Relaxed structures from a DFT study of these cases:
- an O vacancy with added N near the interface of amorphous ZrO2 on amorphous SiO2
- an O vacancy near the interface of amorphous ZrO2 on amorphous SiO2

They can include metastable forms and reference structures, such as a clean host or a free molecule. Learned potentials proposed many of the starting structures, and made any amorphous part.

A periodic cell (NO149Si35Zr40, charge -1), relaxed in HSE06:
225
Lattice="11 0 0 0 11 0 0 0 24.5741" pbc="T T T"
O 7.022 3.704 0.073
Si 7.996 2.404 0.2
Zr 8.021 7.383 0.189
Zr 3.282 10.797 0.28
O 1.167 3.305 0.599
O 0.728 8.755 0.551
O 7.042 1.289 0.944
Zr 4.3 7.62 0.951
O 9.289 2.843 1.105
Zr 10.572 4.688 1.224
O 6.209 8.043 1.235
O 1.592 0.304 1.321
O 9.012 8.761 1.449
Zr 10.778 10.396 1.388
Zr 7.27 10.132 1.534
O 8.688 5.917 1.61
O 3.97 0.929 1.922
O 3.444 9.33 1.931
O 9.017 0.181 2.051
Zr 2.211 2.151 2.137
O 0.636 5.906 2.355
O 3.425 6.741 2.541
O 4.159 3.414 2.571
Zr 5.657 2.008 2.764
O 0.168 1.518 3.006
O 0.187 9.141 3.035
O 5.864 10.844 2.98
O 7.378 3.064 3.059
Zr 9.252 1.947 3.185
O 9.813 4.171 3.283
Zr 7.861 5.047 3.343
Zr 1.638 7.674 3.341
O 7.52 9.124 3.348
O 1.563 3.531 3.482
Zr 9.333 8.29 3.507
Zr 3.746 10.51 3.564
O 5.952 5.53 3.682
Zr 4.001 5.108 3.752
O 2.537 1.045 3.982
O 8.21 0.621 4.442
Zr 0.375 5.032 4.428
O 8.363 6.683 4.501
O 10.926 7.137 4.505
O 2.753 8.822 4.544
O 5.322 1.732 4.68
O 2.205 6.025 4.688
Zr 6.73 10.089 4.938
Zr 1.13 2.037 5.08
O 9.99 2.407 5.289
O 4.736 10.186 5.264
O 3.89 3.909 5.401
O 9.24 9.102 5.393
O 7.606 4.462 5.584
O 6.188 8.175 5.596
O 0.283 0.213 5.726
O 4.502 6.312 5.709
O 1.281 3.92 5.903
Zr 6.574 6.24 6.005
O 10.177 5.333 6.136
Zr 9.217 0.429 6.178
Zr 4.145 8.408 6.23
Zr 4.475 2.23 6.444
Zr 9.805 7.327 6.395
O 2.443 1.667 6.708
Zr 9.051 3.7 6.744
Zr 2.801 5.188 6.688
O 7.322 10.713 6.781
O 0.523 8.097 7.163
O 8.413 1.887 7.306
O 8.086 6.815 7.302
Zr 0.885 10.134 7.261
O 2.82 9.746 7.401
O 4.897 0.593 7.641
O 3.227 7.039 7.612
O 5.956 2.901 7.696
O 9.869 10.383 7.839
O 3.476 3.694 8.031
O 5.088 8.815 7.972
O 1.312 5.516 8.086
O 0.076 3.067 8.172
O 5.873 5.771 8.222
Zr 6.778 1.002 8.361
Zr 1.888 2.272 8.637
O 8.861 4.332 8.666
O 1.003 0.456 8.777
Zr 1.648 7.436 8.869
Zr 4.015 10.367 9.069
O 10.014 6.616 9.161
Zr 5.178 4.035 9.366
Zr 10.91 4.668 9.369
Zr 7.965 6.139 9.419
Zr 4.889 7.386 9.372
O 3.393 1.314 9.663
O 6.878 7.763 9.743
O 3.174 8.527 9.74
O 0.448 8.982 9.681
O 6.071 10.497 9.725
O 8.461 1.125 9.775
Zr 10.18 10.815 9.829
O 3.857 5.786 10.08
O 6.023 2.23 10.172
O 1.461 3.565 10.446
O 6.912 4.622 10.369
O 1.137 6.233 10.545
Zr 8.042 2.905 10.724
O 9.114 9.34 10.778
O 9.906 3.702 11.03
Zr 10.421 7.66 10.991
Zr 7.087 9.356 11.08
O 10.925 0.947 11.222
O 4.051 3.656 11.171
O 5.108 8.339 11.391
N 8.758 6.579 11.514
O 3.908 10.6 11.45
Zr 4.257 1.681 11.555
Zr 2.663 5.103 11.581
Zr 0.32 2.639 12.063
Si 4.198 9.292 12.348
O 7.335 10.841 12.329
O 2.43 1.918 12.535
O 7.96 2.369 12.585
O 0.492 7.531 12.633
O 7.218 8.123 13.017
O 5.514 1.581 13.065
Si 8.326 6.877 13.101
O 2.913 8.695 13.135
Si 7.066 1.158 13.205
O 1.004 4.347 13.237
O 3.515 5.91 13.2
O 5.213 9.661 13.597
O 0.348 1.874 13.932
Si 1.883 1.43 14.007
O 7.701 5.702 14.043
O 9.429 7.594 14.09
Si 0.041 7.474 14.162
O 2.033 10.863 14.164
Si 6.23 8.595 14.251
Si 2.237 9.324 14.477
O 9.665 4.166 14.618
Si 4.354 6.024 14.565
O 5.44 7.247 14.618
O 7.511 0.873 14.736
Si 0.262 4.558 14.695
O 5.038 4.568 14.797
O 0.817 8.688 14.89
O 0.424 6.142 14.973
O 2.799 2.154 15.103
Si 8.342 4.848 15.269
O 7.157 9.312 15.372
O 3.232 9.194 15.745
O 7.216 3.85 15.911
Si 7.713 10.776 15.879
O 3.539 6.297 15.962
O 0.74 3.86 16.078
Si 5.604 3.873 16.147
O 4.982 2.401 16.443
O 9.243 10.835 16.442
O 8.831 5.78 16.516
Si 3.434 1.951 16.566
O 0.336 1.38 17.035
O 3.174 0.452 17.067
O 6.833 0.163 17.169
Si 3.345 9.87 17.197
Si 0.94 2.879 17.338
O 5.045 4.737 17.418
Si 4.277 6.174 17.405
Si 10.04 0.599 17.635
O 2.541 2.836 17.592
O 5.495 7.206 17.653
O 4.792 9.683 17.821
Si 8.922 5.757 18.125
O 2.358 9.099 18.218
Si 6.165 10.29 18.326
O 9.168 1.733 18.421
O 3.197 6.537 18.555
O 0.221 3.352 18.718
O 8.787 4.256 18.675
O 10.248 6.491 18.677
O 7.716 6.509 18.817
O 7.033 8.995 18.76
O 10.426 10.546 18.806
Si 6.482 7.48 18.897
Si 9.695 3.056 19.202
Si 2.61 7.885 19.269
O 5.969 0.226 19.611
O 1.232 7.507 19.945
Si 10.679 7.184 20.073
O 5.826 7.167 20.338
Si 9.901 10.183 20.3
O 9.909 8.574 20.404
O 3.588 8.412 20.463
O 8.409 10.728 20.574
Si 6.993 0.451 20.828
O 9.572 2.923 20.822
O 7.161 2.034 21.004
O 10.445 6.172 21.324
Si 4.652 7.576 21.361
O 10.857 10.905 21.397
Si 8.286 2.854 21.816
O 3.866 6.288 21.938
O 7.7 4.312 22.169
O 6.302 10.873 22.152
O 5.34 8.467 22.543
O 0.955 1.89 22.827
O 0.978 7.556 22.829
Si 0.386 0.354 22.855
O 5.145 4.251 22.918
Si 10.611 6.627 22.88
O 2.541 4.13 23.014
Si 3.817 5.16 23.117
O 8.528 2.097 23.247
Si 6.097 9.728 23.239
O 1.681 10.309 23.166
O 9.36 7.501 23.342
Si 6.646 4.637 23.366
Si 1.921 2.825 23.762
O 6.777 6.159 23.799
Si 1.543 8.718 23.766
O 10.712 5.417 23.962
O 7.466 9.373 24.026
O 10.405 0.068 24.074
O 3.125 8.649 24.111
O 3.057 1.83 24.349
O 3.873 5.946 24.517
O 5.222 10.328 24.473

A periodic cell (NO149Si35Zr40, charge +3), relaxed in HSE06:
225
Lattice="11 0 0 0 11 0 0 0 24.5741" pbc="T T T"
Zr 7.984 7.394 0.018
Si 7.867 2.379 0.217
O 6.926 3.712 0.151
Zr 3.187 10.828 0.201
O 0.577 8.738 0.37
O 1.12 3.264 0.546
Zr 4.272 7.675 0.845
O 6.929 1.272 1.012
O 9.227 2.815 1.027
Zr 10.602 4.709 1.106
O 6.191 8.05 1.225
Zr 10.703 10.371 1.192
O 1.51 0.314 1.254
O 8.718 5.839 1.324
O 8.928 8.75 1.369
Zr 7.18 10.093 1.482
O 3.895 0.915 1.858
O 9.008 0.177 1.992
O 3.234 9.256 1.958
Zr 2.174 2.163 2.064
O 0.631 5.966 2.279
O 4.173 3.405 2.508
O 3.441 6.741 2.462
Zr 5.633 1.996 2.69
O 0.197 9.182 2.891
O 5.742 10.834 2.949
O 0.205 1.65 2.999
O 7.356 3.062 2.973
Zr 7.865 5.028 2.985
Zr 9.258 1.96 3.065
O 9.795 4.221 3.175
Zr 1.7 7.769 3.202
O 7.529 9.282 3.345
O 1.64 3.625 3.422
Zr 9.336 8.408 3.394
O 5.956 5.563 3.528
Zr 3.657 10.507 3.518
Zr 3.973 5.12 3.624
O 2.56 1.113 3.962
O 8.3 6.725 4.133
Zr 0.392 5.116 4.288
O 8.211 0.707 4.405
O 10.949 7.241 4.421
O 2.222 6.073 4.624
O 2.731 8.832 4.57
O 5.467 1.73 4.693
Zr 6.646 10.299 4.863
Zr 1.142 2.134 5.001
O 9.995 2.463 5.203
O 9.306 9.167 5.341
O 4.633 10.301 5.274
O 3.918 3.951 5.364
O 7.542 4.516 5.422
O 4.555 6.394 5.544
Zr 6.618 6.38 5.473
O 6.178 8.351 5.47
O 0.293 0.317 5.697
O 1.29 3.986 5.862
O 10.169 5.412 5.941
Zr 9.227 0.511 6.121
Zr 9.939 7.455 6.23
Zr 4.209 8.466 6.167
Zr 4.539 2.276 6.354
Zr 9.009 3.791 6.463
Zr 2.82 5.263 6.568
O 2.479 1.665 6.699
O 7.344 10.809 6.742
O 8.115 6.879 6.996
O 0.484 8.308 7.213
O 8.469 1.989 7.274
Zr 0.923 10.351 7.268
O 3.379 7.057 7.558
O 2.78 9.665 7.57
O 4.933 0.672 7.658
O 5.981 2.961 7.687
O 5.178 8.887 7.943
O 9.927 10.549 7.9
O 3.496 3.823 8.021
O 1.26 5.78 7.98
O 0.235 3.139 8.229
O 5.909 5.856 8.233
Zr 6.861 1.076 8.29
O 9.062 4.525 8.36
Zr 2.024 2.362 8.57
Zr 1.868 7.705 8.705
O 1.04 0.571 8.876
Zr 7.854 6.102 8.878
Zr 4.123 10.461 9.085
Zr 10.971 4.799 9.212
Zr 5.231 4.096 9.332
Zr 5.082 7.513 9.372
O 9.836 6.688 9.484
O 6.232 10.511 9.648
O 3.431 1.401 9.717
O 8.504 1.162 9.793
O 3.374 8.61 9.815
O 0.563 9.136 9.776
O 7.126 7.681 9.891
Zr 10.262 10.971 9.862
O 4.033 5.908 10.039
O 6.038 2.286 10.226
O 7.08 4.634 10.193
O 1.34 6.622 10.435
O 1.522 3.779 10.459
Zr 8.021 2.887 10.79
O 9.869 3.83 10.897
Zr 10.621 7.788 10.874
O 9.265 9.381 10.878
Zr 7.201 9.469 11.026
O 4.078 3.778 11.17
O 10.858 1.24 11.348
O 5.313 8.427 11.429
O 4.169 10.724 11.414
Zr 2.802 5.347 11.454
Zr 4.285 1.813 11.593
Zr 0.343 2.966 11.917
Si 4.356 9.408 12.324
O 9.562 6.471 12.389
O 7.361 10.863 12.378
O 0.631 5.263 12.491
O 2.388 1.986 12.638
O 7.963 2.399 12.659
N 0.058 6.46 12.725
O 2.903 9.026 12.948
O 5.523 1.622 13.107
O 3.487 6.008 13.238
O 7.521 8.012 13.174
Si 7.067 1.174 13.279
O 5.323 9.62 13.635
Si 8.559 6.878 13.691
Si 1.836 1.517 14.091
O 1.413 10.936 14.082
O 0.619 2.739 14.165
O 7.801 5.609 14.282
Si 6.346 8.561 14.283
Si 2.122 9.461 14.31
Si 0.196 6.91 14.495
Si 4.355 6.062 14.613
O 5.527 7.215 14.605
O 1.106 8.21 14.573
O 9.68 7.414 14.725
O 7.495 0.871 14.802
O 4.962 4.565 14.844
O 9.484 3.797 14.951
O 0.573 5.47 15.101
O 2.767 1.839 15.313
Si 0.053 3.913 15.268
O 7.293 9.287 15.373
Si 8.256 4.676 15.55
O 3.097 9.55 15.56
Si 7.828 10.757 15.909
O 3.546 6.406 15.994
O 7.057 3.8 16.127
Si 5.444 3.822 16.216
O 9.396 10.886 16.335
O 4.964 2.303 16.452
O 0.423 3.542 16.748
O 8.864 5.623 16.687
Si 3.475 1.804 16.775
Si 3.471 9.81 17.11
O 7.074 0.038 17.295
O 5.017 9.504 17.34
O 3.347 0.367 17.427
O 0.528 1.035 17.393
O 4.769 4.61 17.455
Si 4.129 6.094 17.497
Si 10.045 0.433 17.732
O 2.613 2.724 17.783
Si 1.022 2.522 17.861
O 5.384 7.016 17.879
O 2.544 8.931 18.063
Si 6.226 10.06 18.241
Si 8.972 5.652 18.303
O 9.247 1.65 18.469
O 2.988 6.391 18.596
O 10.184 6.628 18.681
O 7.052 8.761 18.739
O 10.114 10.251 18.813
O 9.146 4.174 18.852
O 7.621 6.185 18.933
Si 6.479 7.274 19.029
O 0.398 2.882 19.295
Si 2.586 7.834 19.254
Si 9.775 2.845 19.449
O 5.811 10.933 19.53
O 1.145 7.76 19.895
Si 10.652 7.24 20.098
O 3.631 8.327 20.399
Si 9.684 10.076 20.369
O 5.899 7.107 20.518
O 9.761 8.489 20.614
O 8.194 10.61 20.67
Si 6.747 0.312 20.791
O 6.911 1.905 20.937
O 9.385 2.678 20.997
O 10.534 6.091 21.241
O 10.714 10.928 21.294
Si 4.615 7.504 21.396
Si 8.008 2.682 21.837
O 3.781 6.222 21.892
O 5.987 10.802 22.117
O 7.517 4.176 22.181
Si 0.293 0.381 22.725
O 0.879 1.905 22.727
O 1.005 7.54 22.706
O 5.203 8.366 22.661
Si 10.676 6.564 22.788
O 2.434 4.141 22.978
O 5.017 4.203 23.012
O 1.584 10.333 23.047
Si 3.711 5.149 23.11
Si 5.964 9.681 23.243
O 8.196 1.926 23.269
O 9.385 7.383 23.266
Si 6.527 4.593 23.399
Si 1.472 8.745 23.634
Si 1.843 2.811 23.674
O 6.695 6.133 23.767
O 10.308 0.117 23.949
O 10.836 5.368 23.864
O 7.4 9.376 23.93
O 3.03 8.734 24.077
O 2.991 1.814 24.253
O 3.763 6.005 24.475
O 5.158 10.227 24.564

A periodic cell (NO149Si35Zr40, charge +5), relaxed in HSE06:
225
Lattice="11 0 0 0 11 0 0 0 24.5741" pbc="T T T"
Zr 8.015 7.359 0.021
O 6.853 3.53 0.246
Zr 3.171 10.721 0.182
Si 7.945 2.312 0.284
O 0.692 8.604 0.403
O 1.173 3.284 0.517
Zr 4.264 7.592 0.754
O 9.264 2.876 1.086
Zr 10.605 4.681 1.102
Zr 10.733 10.264 1.146
O 7.221 1.127 1.207
O 1.54 0.276 1.325
O 6.173 8.025 1.287
O 8.767 5.91 1.408
O 8.891 8.9 1.371
Zr 6.981 9.921 1.49
O 3.976 0.887 1.784
Zr 2.356 2.142 1.895
O 3.278 9.228 1.87
O 0.654 5.88 2.322
O 3.486 6.692 2.395
O 9.712 0.35 2.452
O 4.113 3.388 2.579
Zr 5.652 1.968 2.746
O 0.429 2.182 2.94
O 0.234 9.054 2.854
O 7.324 3.13 3.005
O 5.665 10.789 2.974
Zr 7.9 5.123 3.082
Zr 1.7 7.661 3.136
Zr 9.163 2.063 3.18
O 1.215 3.332 3.33
O 9.761 4.253 3.274
Zr 9.354 8.482 3.446
O 7.56 9.386 3.377
Zr 3.598 10.46 3.491
O 6.026 5.667 3.607
Zr 4.102 5.196 3.674
O 2.558 1.135 3.898
O 8.36 6.8 4.245
Zr 0.316 5.14 4.386
O 8.091 0.804 4.455
O 2.251 5.955 4.527
O 10.982 7.217 4.472
O 2.755 8.755 4.492
O 5.482 1.707 4.703
Zr 6.573 10.342 4.905
Zr 1.233 2.05 5.141
O 10.045 2.416 5.196
O 3.937 3.912 5.335
O 4.55 10.323 5.275
O 9.374 9.231 5.354
O 7.601 4.551 5.477
O 6.136 8.357 5.453
O 4.546 6.36 5.56
Zr 6.638 6.401 5.647
O 0.332 0.28 5.721
O 1.334 3.974 5.786
Zr 9.227 0.443 6.103
O 10.177 5.41 6.054
Zr 4.17 8.478 6.167
Zr 9.95 7.47 6.265
Zr 4.581 2.283 6.402
Zr 9.025 3.736 6.543
Zr 2.87 5.244 6.578
O 2.514 1.654 6.734
O 7.346 10.767 6.756
O 8.143 6.961 7.049
O 0.516 8.286 7.211
O 8.502 1.928 7.271
Zr 0.927 10.323 7.333
O 3.379 7.062 7.536
O 2.797 9.679 7.562
O 4.968 0.674 7.68
O 6.052 2.958 7.663
O 1.32 5.733 7.948
O 5.189 8.893 7.925
O 9.917 10.527 7.907
O 3.547 3.785 7.982
O 5.989 5.875 8.119
O 0.27 3.159 8.166
Zr 6.896 1.043 8.341
O 9.037 4.454 8.437
Zr 2.038 2.357 8.636
Zr 1.866 7.67 8.723
O 1.032 0.592 8.896
Zr 7.896 6.125 8.922
Zr 4.151 10.452 9.111
Zr 0.009 4.799 9.208
Zr 5.298 4.074 9.304
Zr 5.109 7.527 9.349
O 9.902 6.693 9.361
O 3.472 1.4 9.716
O 6.238 10.486 9.695
O 8.554 1.206 9.794
O 3.378 8.582 9.793
O 0.566 9.119 9.755
O 4.096 5.873 9.948
O 7.115 7.671 9.914
Zr 10.234 10.935 9.874
O 6.109 2.293 10.182
O 7.069 4.683 10.207
O 1.322 6.53 10.393
O 1.554 3.748 10.452
Zr 8.079 2.95 10.766
O 9.246 9.364 10.846
Zr 10.587 7.745 10.872
O 9.965 3.888 10.963
O 4.134 3.753 11.123
Zr 7.187 9.425 11.138
O 10.885 1.187 11.363
Zr 2.912 5.329 11.389
O 5.256 8.421 11.439
O 4.122 10.718 11.42
Zr 4.3 1.793 11.621
Zr 0.385 2.875 11.927
O 9.344 6.692 12.188
Si 4.307 9.405 12.349
O 7.409 10.91 12.36
O 8.008 2.44 12.615
O 0.848 5.427 12.611
O 2.412 2 12.656
N 0.382 6.554 12.769
O 2.859 9.039 13
O 5.574 1.657 13.08
O 3.538 6.029 13.159
O 7.428 8.128 13.17
Si 7.125 1.22 13.262
Si 8.504 6.95 13.545
O 5.29 9.68 13.631
Si 1.845 1.554 14.127
O 0.633 2.792 14.148
O 1.39 10.988 14.097
O 7.777 5.676 14.195
Si 6.3 8.63 14.326
Si 2.082 9.508 14.362
Si 4.342 6.098 14.585
Si 0.133 6.978 14.564
O 5.488 7.275 14.629
O 9.613 7.469 14.626
O 1.053 8.274 14.668
O 7.548 0.928 14.781
O 9.451 3.827 14.821
O 4.929 4.597 14.816
O 0.49 5.517 15.135
O 2.775 1.886 15.336
Si 10.989 3.949 15.257
Si 8.235 4.723 15.442
O 7.255 9.363 15.399
O 3.055 9.637 15.606
O 3.475 6.428 15.933
Si 7.837 10.824 15.914
O 7.042 3.855 16.049
Si 5.435 3.886 16.201
O 9.403 10.928 16.351
O 4.941 2.38 16.498
O 8.917 5.586 16.61
O 0.312 3.531 16.73
Si 3.45 1.887 16.82
Si 3.44 9.907 17.153
O 7.078 0.148 17.287
O 5.001 9.647 17.312
O 4.791 4.72 17.425
Si 4.063 6.163 17.447
O 3.292 0.461 17.492
O 0.518 1.067 17.462
Si 10.032 0.461 17.764
O 2.555 2.835 17.774
O 5.249 7.17 17.845
Si 0.97 2.583 17.876
O 2.549 8.999 18.115
Si 8.906 5.649 18.229
Si 6.219 10.164 18.214
O 9.224 1.666 18.512
O 2.907 6.416 18.545
O 7.516 6.235 18.709
O 10.114 6.614 18.661
O 7.026 8.839 18.685
O 10.08 10.251 18.82
O 9.014 4.201 18.883
Si 6.426 7.356 18.925
Si 2.539 7.846 19.249
O 0.337 2.988 19.294
O 5.816 0.015 19.523
Si 9.717 2.896 19.46
O 1.085 7.766 19.871
Si 10.599 7.221 20.067
O 5.918 7.158 20.445
O 3.573 8.274 20.438
Si 9.648 10.049 20.363
O 9.7 8.459 20.608
O 8.179 10.617 20.701
Si 6.734 0.32 20.808
O 9.366 2.706 21.024
O 6.891 1.9 21.065
O 10.497 6.061 21.213
Si 4.626 7.445 21.344
O 10.702 10.863 21.306
O 3.862 6.107 21.812
Si 8.027 2.669 21.912
O 5.946 10.723 22.091
O 7.542 4.152 22.335
Si 0.264 0.326 22.727
O 0.859 1.844 22.738
O 1.002 7.471 22.675
O 5.215 8.25 22.668
Si 10.67 6.502 22.755
O 2.438 4.064 22.88
Si 3.707 5.077 23.045
O 5.011 4.128 23.095
O 1.557 10.28 23.092
Si 5.956 9.597 23.198
O 8.269 1.889 23.336
O 9.396 7.335 23.28
Si 6.507 4.498 23.531
Si 1.831 2.78 23.632
Si 1.493 8.657 23.605
O 10.816 5.32 23.86
O 7.372 9.281 23.917
O 10.281 0.063 23.961
O 6.674 6.029 23.984
O 3.067 8.681 23.992
O 2.959 1.783 24.291
O 3.67 5.962 24.398
O 5.167 10.166 24.543

A periodic cell (NO149Si35Zr40, charge +5), relaxed in HSE06:
225
Lattice="11 0 0 0 11 0 0 0 24.5741" pbc="T T T"
Zr 3.208 10.784 0.121
Si 7.904 2.349 0.244
O 7.022 3.761 0.336
O 0.606 8.719 0.285
O 1.182 3.221 0.481
Zr 4.332 7.665 0.754
O 6.938 1.242 0.981
O 9.279 2.777 1.009
Zr 10.695 4.677 0.974
O 8.86 5.816 1.075
Zr 10.735 10.337 1.144
O 1.556 0.27 1.223
O 6.25 8.063 1.196
O 8.976 8.71 1.299
Zr 7.21 10.046 1.439
O 3.947 0.854 1.793
O 3.268 9.193 1.886
O 9.033 0.149 1.96
Zr 2.232 2.116 2.001
O 0.68 5.925 2.198
O 4.168 3.338 2.43
O 3.514 6.707 2.405
Zr 5.657 1.939 2.604
Zr 7.87 4.911 2.566
O 0.225 9.105 2.82
O 5.82 10.786 2.895
O 0.236 1.615 2.973
O 7.41 2.975 2.979
Zr 9.285 1.899 3.056
O 9.789 4.201 3.051
Zr 1.744 7.707 3.11
Zr 9.399 8.291 3.316
O 7.615 9.206 3.301
O 1.667 3.58 3.391
O 6.013 5.392 3.379
Zr 3.702 10.447 3.434
Zr 3.981 5.071 3.541
O 2.611 1.067 3.9
O 8.305 6.527 3.853
Zr 0.369 5.065 4.176
O 8.295 0.623 4.429
O 10.989 7.168 4.36
O 2.712 8.794 4.494
O 5.503 1.68 4.601
O 2.231 5.992 4.556
Zr 6.736 10.185 4.806
Zr 1.155 2.09 4.904
O 4.726 10.154 5.13
O 9.97 2.441 5.213
Zr 6.701 6.288 5.202
O 3.856 3.913 5.287
O 9.384 9.02 5.3
O 4.641 6.299 5.409
O 6.294 8.251 5.435
O 0.298 0.274 5.589
O 7.37 4.473 5.796
O 10.124 5.351 5.792
O 1.208 3.926 5.89
Zr 4.255 8.326 6.025
Zr 9.277 0.533 6.16
Zr 4.551 2.264 6.186
Zr 10.006 7.363 6.21
O 2.501 1.648 6.54
Zr 9.012 3.793 6.485
Zr 2.748 5.168 6.505
O 7.425 10.748 6.721
O 8.216 6.807 7.011
Zr 1.036 10.084 6.957
O 2.939 9.663 7.169
O 3.148 7.015 7.322
O 0.548 8.097 7.305
O 4.878 0.643 7.445
O 8.549 1.972 7.445
O 5.977 2.881 7.593
O 5.162 8.739 7.826
O 10.137 10.468 7.833
O 3.523 3.756 7.985
Zr 6.765 0.994 8.172
O 1.294 5.537 8.227
O 9.356 4.604 8.332
Zr 2.134 2.22 8.426
O 5.902 5.864 8.551
O 1.488 0.155 8.683
O 0.381 2.88 8.845
Zr 3.908 10.47 8.793
Zr 7.943 6.067 8.866
Zr 1.952 7.414 8.889
Zr 5.358 3.954 9.227
Zr 5.188 7.646 9.407
O 5.991 10.518 9.441
Zr 0.015 4.737 9.544
O 7.33 7.893 9.613
O 3.476 1.435 9.73
O 3.387 8.708 9.672
O 8.428 0.581 9.822
Zr 10.605 10.678 9.757
O 0.637 8.846 9.894
O 7.305 4.38 10.004
O 3.723 6.222 9.953
O 6.167 2.159 10.107
O 9.654 6.452 10.057
Zr 7.459 9.703 10.51
Zr 8.131 2.593 10.593
O 1.146 6.372 10.728
O 9.44 9.37 10.98
O 9.886 3.631 11.112
O 4.254 3.846 11.05
O 1.545 3.892 11.077
O 0.094 0.973 11.191
Zr 10.604 7.695 11.175
O 5.703 8.65 11.299
Zr 2.955 5.376 11.511
Zr 4.147 1.842 11.643
O 4.162 10.797 11.648
Zr 0.348 2.655 12.009
O 2.935 7.866 12.074
Si 5.246 9.843 12.285
O 6.754 10.672 12.3
O 8.07 1.989 12.441
N 1.95 8.373 12.47
O 2.418 1.852 12.832
O 5.514 1.796 13.072
O 2.191 9.511 13.096
Si 6.952 1.109 13.192
O 9.944 7.047 13.156
O 3.52 5.813 13.389
O 7.395 7.941 13.467
O 5.117 9.381 13.814
Si 8.477 6.947 14.072
O 0.726 2.962 14.178
Si 1.838 1.691 14.344
O 7.883 5.489 14.349
O 1.042 0.269 14.497
Si 6.216 8.441 14.546
O 7.421 0.715 14.656
Si 10.765 7.13 14.698
Si 1.602 9.754 14.654
O 0.353 5.626 14.787
Si 4.297 5.907 14.809
O 0.669 8.436 14.807
O 9.484 3.6 14.928
O 5.465 7.068 14.911
O 4.91 4.423 15.059
Si 10.999 4.073 15.237
O 9.335 7.425 15.386
O 2.812 1.989 15.521
Si 8.267 4.467 15.583
O 7.14 9.289 15.572
O 2.777 9.694 15.697
Si 7.74 10.786 15.936
O 3.366 6.237 16.106
O 7.042 3.657 16.196
O 9.301 0.028 16.333
Si 5.445 3.785 16.459
O 0.562 3.882 16.687
O 9.053 5.235 16.742
O 4.901 2.318 16.86
Si 3.367 1.894 17.064
O 4.897 9.809 17.223
Si 3.312 9.927 17.224
O 6.993 0.25 17.27
O 0.341 1.373 17.35
O 3.047 0.448 17.645
O 4.898 4.745 17.641
Si 4.006 6.104 17.612
Si 9.905 0.677 17.721
Si 0.89 2.822 17.881
O 5.057 7.286 17.911
O 2.495 2.878 17.991
O 2.572 8.893 18.159
Si 6.096 10.286 18.191
Si 8.834 5.693 18.279
O 9.072 1.889 18.432
O 7.433 6.425 18.352
O 10.047 6.674 18.637
O 2.851 6.313 18.717
O 6.886 8.96 18.658
O 10.046 10.491 18.789
Si 6.345 7.455 18.866
O 0.154 3.245 19.235
O 8.751 4.383 19.191
Si 2.53 7.794 19.346
O 5.696 0.125 19.501
Si 9.561 3.038 19.491
O 1.039 7.85 19.866
Si 10.548 7.314 20.03
Si 9.597 10.176 20.317
O 5.976 7.163 20.408
O 3.582 8.222 20.507
O 9.634 8.573 20.483
O 8.109 10.726 20.614
Si 6.652 0.402 20.777
O 6.797 1.988 21.014
O 9.31 2.671 21.035
O 10.488 6.139 21.147
O 10.652 10.93 21.286
Si 4.706 7.426 21.37
O 4.018 6.054 21.84
Si 7.944 2.714 21.886
O 5.91 10.774 22.063
O 7.517 4.209 22.317
O 1.064 7.507 22.619
O 5.287 8.286 22.647
Si 0.296 0.371 22.686
O 0.906 1.885 22.662
Si 10.731 6.544 22.693
O 2.491 4.088 22.902
O 1.588 10.315 22.977
Si 3.766 5.08 23.109
O 5.047 4.092 23.238
O 9.449 7.375 23.181
Si 5.984 9.657 23.19
O 8.14 1.921 23.291
Si 6.537 4.591 23.547
Si 1.503 8.722 23.549
Si 1.892 2.765 23.599
O 10.927 5.324 23.732
O 10.336 0.138 23.938
O 6.636 6.137 23.894
O 7.441 9.4 23.855
O 3.065 8.722 23.989
O 3.028 1.761 24.189
O 3.705 6.017 24.418
Zr 8.047 7.433 24.48
O 5.18 10.164 24.528
